Computed values

Within rev-vdW-DF2//r²SCAN+rVV10, MoCl5 adsorbed on a full inhibitor layer of methanethiol (bound by MeSH → CH3S* + ½ H2; 8.1 per nm²), less one molecule per cell, on clean tungsten (110) surface (A = 1.48 nm² per cell) (remark: not checked against measurements; the adsorbed precursor is ionized, so this holds only at about one per cell; the reference layer relaxed to a lower form) is found to have an energy of molecular adsorption, with negative values meaning bound of -2.04 eV.

Within r²SCAN+rVV10, the etch step (*O)3SiF + HF(g) → (*O)2SiF2 + *OH (HF breaking the Si-O back bond) on amorphous SiO2 surface with 1.4 free OH/nm² (cleavage of the 1.66 Å bond of the Si initially coordinated by F at 1.58 Å and O at 1.62, 1.64 and 1.66 Å, cell area 1.45 nm²) (remark: not checked against measurements; one patch of a glass that a learned potential made; one site of one small amorphous model; the surface is metastable, as it has a lower form) is found to have an adsorption energy E_ads before reaction (negative = exothermic) of -0.47 eV, a relative energy of the product (separated reactants = 0) of -1.96 eV and a reaction energy ΔE at the best site identified (product minus isolated reactants) of -2.01 eV.